| formula | symmetry | system | theory | remark | result |
|---|---|---|---|---|---|
| HfZr₂TiO₈ | P4̄2m, #111 | - | MACE-MPA-0 (machine-learned potential) | - | ΔHf -3.46 eV/atom |
| TiWGeSi₃ | P4mm, #99 | - | DFT-PBEsol | - | resistivity ρ at 300 K 16.5 micro-ohm cm |
| Mg₂Y₂HgAu₃ | I4mm, #107 | - | PET-MAD-S 1.6 (machine-learned potential) | without LO-TO splitting | highest-frequency Γ mode without LO–TO splitting 224 1/cm |
| WTaSi₂C₄ | P3m1, #156 | - | OFR2 | doubtful: it includes the strain energy of another functional's geometry | ΔHf 0.07 eV/atom |
| Bi₄P₂S₃ | P3̄m1, #164 | - | PET-MAD-S 1.6+D3(BJ) (machine-learned potential) | - | Voigt–Reuss–Hill shear modulus 25.47 GPa; modulus of elasticity (Hill average) 64.38 GPa; elastic stiffness constant C11 96.71 GPa; elastic stiffness constant C12 29.82 GPa; elastic stiffness constant C13 29.30 GPa; elastic stiffness constant C33 54.40 GPa |
| GaAl3N2As2 | P3m1 | on the lattice of GaAl3N2P2 | LDA+SOC | - | density of states N(E) averaged over approximately EF ± 0.2 eV 0.075 states/eV per atom |
| Ca₂PI | R3m, #160 | - | DFT-r2SCAN | - | a-axis lattice constant 4.270 Å; lattice parameter c 23.04 Å; calculated density 3.259 g cm⁻³; average nearest-neighbor distance 2.982 Å |
| BaZn₂AgGa | I4mm, #107 | - | r²SCAN+D3(BJ) | - | ΔHf -0.26 eV/atom |
| KCdSbI₅Br | P1, #1 | - | DFT-r2SCAN | without LO-TO splitting | highest-frequency Γ mode without LO–TO splitting 151 1/cm |
| NbN | I41md | +1.2% biaxial strain in the (001) plane | DFT-PBEsol | doubtful | one-third of the trace of the high-frequency dielectric tensor 25.98; directionally averaged long-wavelength refractive index 5.097 |
| Ga₅P₂AsSb₂ | I4̄m2, #119 | keeping the In₅P₂AsSb₂ lattice | DFT-r2SCAN | - | average nearest-neighbor distance 2.667 Å; mean Ga-site bond distance (CN = 4) 2.689 Å |
| Mg₄NiRh | Cmmm, #65 | -3% (010) biaxial strain, out-of-plane dimension fixed | HISS | - | calculated band gap Eg 0.00 eV |